Computed values

DFT-HSE06 run on Rh4NiAl5 (space group P4/mmm) finished: cell volume per atom = 12.8 Å3/atom
r2SCAN+D3(BJ) run on HgB2C8N8 (space group P-3m1), under 1 GPa finished: cell volume per atom = 15.6 Å3/atom